AlN(0001) with every outermost Al atom capped, 75% by NH₂ and 25% by NH₃, reaction NH2* + aniline → NHPh* + NH3, 1.00 nm² periodic slab model | optB88-vdW//r2SCAN+rVV10 (remark: r2SCAN+rVV10 missed its lab check on barriers; a higher saddle may lie on the way; the polar slab has an unscreened field; the saddle may be that of another motion) | transition-state energy relative to the adsorbed state 1.76 eV | transition-state energy relative to the separated reactants 1.02 eV
adsorbate-free Cu(111) surface, ordered monolayer of the carboxylic acid C13H10O2 (R-COOH → RCOO* + ½ H2, R = biphenyl-4-yl), 4.55 × 10¹⁴ molecules/cm², 2 per cell | r2SCAN+rVV10 on rev-vdW-DF2 geometries (remark: this kind of calculation missed its lab check; such changes were mostly too negative) | ΔWF upon coating -1.47 eV
the aqueous cleavage of the Si-O bond of SiF3-OSiH3 (a cluster model of SiO2) by HF2⁻ with NH4⁺, 3 further explicit waters, etchant at 1 mol/L, its parts already together, associative path | PBE0-D3(BJ)/SMD//B3LYP-D4 (remark: this method missed its lab check; the change with temperature is unreliable) | log₁₀(k_TST/s⁻¹) per bond (80 °C, [preassociated etchant] = 1 M) 7.1
Si, chromium at an interstitial site, most stable configuration on the diffusion path | HSE (remark: the same calculation in r2SCAN missed its lab check) | triply degenerate eigenvalue of the elastic dipole tensor (q = +1, EF = Ev, > 0 for dilatation of the crystal) 5.4 eV
F in place of one Ta atom 0.6 Å below the N-terminated ε-TaN(10-11) surface, F relaxes off the site | BEEF-vdW on rescaled rev-vdW-DF2 geometries (remark: the same calculation in rev-vdW-DF2 missed its lab check on pure metals; metastable, as the impurity lies over 1 eV lower away from the site) | E_f(F_Ta) vs. HF(g) − 0.5 H₂(g) and solid Ta -0.11 eV
amorphous SiO2 with 4.1 OH per nm², reaction O-H* + Ti(NMe2)4 → O-Ti(NMe2)3* + HNMe2 (Ti(NMe2)4 = tetrakis(dimethylamido)titanium) at a full inhibitor layer of acetic acid (bound by AcOH + OH* → C2H3O2* + H2O; 3.4 per nm²), less one molecule per cell,, 1.45 nm² cell, gas at 10 Pa | transition-state theory on ωB97M-V//r2SCAN+rVV10 (remark: not checked against measurements; from a constrained structure, not a true saddle; one patch of a glass that a learned potential made; the slab has a lower form; with estimated vibrations) | Arrhenius Ea of the reaction from the adsorbed state at 250 °C 0.24 eV | log10[k(250 °C)/s⁻¹] for the adsorbed precursor state reacting 7.5 | log kb (base 10, backward reaction, s⁻¹) at 250 °C 2.2 | decadic logarithm of the reaction probability per incident molecule at 250 °C -3.9
wurtzite BeO (space group P6₃mc, hexagonal), migration of the Cu_Be–v_Be pair, path: the lowest for long-range travel within one plane, charge -2 | r²SCAN (remark: not checked against measurements) | E_mig 1.98 eV
formation of AlF* and N(CH₃)₂* from Al(N(CH₃)₂)F* on the Al-terminated (110) facet of γ-phase TiAl | harmonic transition-state theory on optB88-vdW//rev-vdW-DF2 (remark: the same calculation in rev-vdW-DF2 missed its lab check on barriers) | 200 °C forward rate constant, log10(k/s⁻¹) 4.1 | 300 °C forward rate constant, log10(k/s⁻¹) 5.7 | 400 °C forward rate constant, log10(k/s⁻¹) 6.8 | common logarithm of the rate constant of the back reaction in s⁻¹ per site, at 300 °C and unit coverages 9.0
low-density amorphous structure of InGaZnO₄ at 5.24 grams per cubic centimetre, O atom (bonded to 2 In and 1 Zn; 3.00 Å from the defect) at interstitial H (charge -1; as H on metal; nearest metals Ga at 1.6 Å, Zn at 1.8 Å, Ga at 3.0 Å, Zn at 3.2 Å and Ga at 3.3 Å) | LAK on r2SCAN geometries (remark: such values missed their lab check; a learned potential made the glass; usually not the lowest form at this charge) | ¹⁷O quadrupolar coupling constant C_Q 5.20 MHz
amorphous InGaZnO_x (In/Ga/Zn molar ratio 5/1/6), O atom (bonded to 1 In and 3 Zn; 3.04 Å from the defect) at an O vacancy holding two H (charge +2; as one H on metal and a hydroxyl; the missing O was bonded to 1 In, 1 Ga and 1 Zn; nearest metals Zn at 1.7 Å, Ga at 2.0 Å, In at 2.8 Å, Zn at 3.3 Å and Zn at 3.3 Å) | HSE06 on r2SCAN geometries (remark: such values missed their lab check; a learned potential made the glass) | ¹⁷O quadrupolar coupling constant C_Q 1.33 MHz
the reaction HI* + O* → OH* + I* on W(110) | harmonic transition-state theory on r2SCAN+rVV10//rev-vdW-DF2 (remark: the same calculation in rev-vdW-DF2 missed its lab check on barriers) | common logarithm of the rate constant of the forward reaction in s⁻¹ per site, at 200 °C and unit coverages 10.8 | common logarithm of the rate constant of the forward reaction in s⁻¹ per site, at 300 °C and unit coverages 11.1 | common logarithm of the rate constant of the forward reaction in s⁻¹ per site, at 400 °C and unit coverages 11.4 | common logarithm of the rate constant of the back reaction in s⁻¹ per site, at 300 °C and unit coverages 1.5
N(O) substitutional point defect at the 180° domain wall with (100) wall plane in FE orthorhombic Pca2_1 Hf₀.₅Zr₀.₅O₂, tetragonal pattern: kept, polar layers: in register, cation order: alternating planes along c, defect charge: -1, position in nonpolar parent cell: (0.25, 0.75, 0.25), O site coordination: 3, wall area per defect: 51 Å² | LDA on r2SCAN+rVV10 geometries (remark: not checked against measurements; the fixed cell favours places midway through a step; uncorrected for its images' field, which can attract the wall) | defect binding energy at the domain wall, where positive values favor binding -0.034 eV